Simulation summary

formula; theory; remark; result
HfO2-Al2O3-ZrO2 glass (molar ratio 71.7:15.6:12.7); r2SCAN+rVV10; "a learned potential made the glass; this method failed its lab check; its conductivities tend to be low"; AF thermal conductivity at 600 K 1.05 W/m-K
Ge41Te31As28 glass; r2SCAN+rVV10; "a learned potential made the glass; this method failed its lab check; its conductivities tend to be low"; "AF thermal conductivity at 100 K 0.163 W/m-K; AF thermal conductivity at 150 K 0.173 W/m-K; AF thermal conductivity at 200 K 0.177 W/m-K; AF thermal conductivity at 250 K 0.179 W/m-K; AF thermal conductivity at 400 K 0.181 W/m-K; AF thermal conductivity at 500 K 0.182 W/m-K"